First-principles data

Ni<sub>4</sub>Ir<sub>3</sub> (space group I4/mmm), platinum dopant on an iridium site (Pt<sub>Ir</sub>) (next to 8 Ir and 4 Ni), substituted fraction x = 1/15 / r2SCAN / lattice constant a: 2.674 Å / lattice constant c: 23.85 Å / mean distance from the doped site to its 12 nearest neighbours: 2.664 Å / change in volume per atom: 0.199 %
ZnAu<sub>2</sub>Pt (space group P4/mmm) / r2SCAN / lattice constant a: 3.964 Å / lattice constant c: 4.046 Å